At the DFT (PBE) level, the (11-20) surface of Ti4CN3 [R-3m] (4.5 Å film) shows an E_vac − E_F of 3.55 eV.

According to DFT (PBE), orthorhombic N5 Sc3 Y2 (010) [Immm] (9.4 Å thick) has a valence band maximum below the vacuum level of 3.31 eV.